First-principles data

* Al6Ba2O11 (Pnnm): PBE0 static permittivity 10.4
* CCr4Ga2N (P-3m1): DFT (r2SCAN) chroma C* 2, lightness L* 75.5, redness a* -1, yellowness b* 2, least plasma energy over polarisations 1.45 eV, ratio of the second-greatest to the greatest of the three principal plasma energies 0.89
* CaRh5Ti4 (P4/mmm): DFT (r2SCAN) spread of the superconducting gap over the Fermi surface in r2SCAN, with any correction for spin-orbit coupling 106 %, London penetration depth without defects in r2SCAN, with any correction for spin-orbit coupling 95 nm, coherence length without defects in r2SCAN, with any correction for spin-orbit coupling 16 nm, product of λ and the phonons' mean square energy 192.2 meV², logarithmic mean energy of the phonons that couple in r2SCAN, with any correction for spin-orbit coupling 9.1 meV
* Ag2BeGeSe4 (I-4): r2SCAN+rVV10 shear modulus 15 GPa, Young's modulus 42 GPa